Simulation summary

According to r2SCAN+SOC, As3Ba2Pd4Sb (P-4m2, #115) has a calculated electronic band gap of 0.00 eV.
Measurements on unstrained NbS2 (2H, P63/mmc) find a band gap of 0 eV (a metal, no gap). At the GFN1-xTB (tight binding) level, 1T-niobium(IV) sulfide (P-3m1, #164) (+2% uniaxial strain along [11-20], other dimensions held) shows a calculated electronic band gap of 0.00 eV.
At the r²SCAN level, Al10TiW (P312, #149) (+0.5% biaxial strain in the (0001) plane) (remark: doubtful) shows a largest on-site spin moment of 0.773 μB, a strain energy of 0.640 meV atom⁻¹ and an average in-plane stress (σxx + σyy)/2 (tensile > 0) of 1.304 GPa.
According to HSE06, Ba2BiH (P4/nmm, #129) has a bulk modulus of 30 GPa.
According to r²SCAN, Ca4HfO8Pt (P2/m, #10) (-4.5% biaxial strain in the (010) plane) has a calculated electronic band gap of 1.21 eV.
According to HSE06, AsLu4Te3 (Cmmm, #65) has a DOS near EF (about ±0.2 eV) of 0.315 states/eV per atom.
At the r²SCAN level, MoW2 (Cmcm, #63) shows a DOS near EF (about ±0.2 eV) of 0.453 states/eV per atom.
At the GW (G0W0@PBE) level, AlAsGaP (P3m1, #156) shows a calculated electronic band gap of 1.71 eV.